First-principles data

We ran PBEsol+U on S3Sc2SeZn (space group Cm) and found that its me* is 1.54 m0.